DFT results

RhCuTe4 (P2/m); MS-B86bl; density of states within about 0.2 eV of the Fermi level 0.331 states/eV per atom
YAlSi (No. 189); PBEsol (remark: doubtful); phonon-limited resistivity at 300 K 82.2 μΩ cm
RbBa2O6At (No. 148); PBEsol; lowest optical phonon at the zone centre (negative if imaginary) 70.61 cm⁻¹; mean electronic relative permittivity 3.856; long-wavelength refractive index (mean over directions) 1.964; birefringence (extraordinary less ordinary index) -0.002
Rh2LiSi2 (P4/mbm); SevenNet-0 (machine-learned potential); volume 13.8 Å³ per atom
KAgC2 (P4/mmm); HSE06; computed band gap 3.45 eV
LiAuH2 (R-3m); LDA; volume 9.7 Å³ per atom
PtSnS2Te2 (No. 156); rVV10 (remark: doubtful: it relaxed to a cell whose proportions differ from the given one's by over 8%); lowest optical phonon at the zone centre (negative if imaginary) 26.82 cm⁻¹
Mn2Fe3 (No. 69); r²SCAN; volume 11.3 Å³ per atom